Mo2STe3 in Pmn2_1, No. 31 by rev-vdW-DF2 -> mean electron mass 0.55 m_e
Cu4Ni3Co in P4mm, No. 99, Mg atom occupying a Cu lattice site (MgCu) (site 2 of 3), substitution level 1/16 by DFT (PBEsol) -> substitution energy -0.1 eV
Ni3Fe5B4 in Amm2, No. 38, neutral antisite Fe on the Ni sublattice (FeNi) (next to 4 B, 5 Fe and 6 Ni), 36-atom supercell by r2SCAN meta-GGA -> mean outward shift of the defect site's first shell of neighbours 0.004 Å, largest shift of a host atom 0.030 Å
Nb3ZrMg4N8 in R-3m, No. 166, W atom occupying a Nb lattice site (WNb), substitution level 1/6 by SG4 (remark: doubtful: it includes the strain energy of another functional's geometry) -> substitution energy 1.8 eV
Al5NAs4 in Cm by r2SCAN+D4 (remark: doubtful: it includes the strain energy of another functional's geometry) -> energy of formation -0.7 eV/atom
ScGa2Al3N6 in P3m1, neutral N vacancy (site 2 of 6), 36-atom cell by DD-r2SCANH (remark: doubtful) -> theoretical widest gap near the Fermi level 1.655 eV
Sr3BaO8 in Immm, No. 71 by r2SCAN+D3(BJ) -> theoretical band gap 3.3 eV
Sn2Ni(100) slab in Pnma, No. 62, 10.1 Å thin film by HSE06 hybrid DFT -> theoretical band gap 0.0 eV